{"formula": "Sn2Ti3O10", "sg": "Cmm2", "xc": "HSE", "high-frequency dielectric constant ε∞": 5.02, "wavenumber of the lowest optical phonon at the Γ point [1/cm]": -78, "highest Γ-point phonon frequency including LO–TO splitting [1/cm]": 809}
{"formula": "Na5Ca3Pd", "sg": "P-62m", "xc": "r²SCAN", "width of the hyperbolic energy window [eV]": 0.00, "chroma √(a*² + b*²)": 8, "color coordinate L*": 93, "a* value": -2, "b* (yellowness/blueness)": 8, "lowest of the three principal plasma energies [eV]": 3.70}